ZrSc4N5 (space group Immm) / r2SCAN / modulus of rigidity 174 GPa / Young's modulus 414 GPa / ν 0.19 / mass density 4.93 g cm⁻³ / bulk modulus under hydrostatic loading 224 GPa / universal anisotropy index (5G_V/GR + KV/KR − 6) 0.00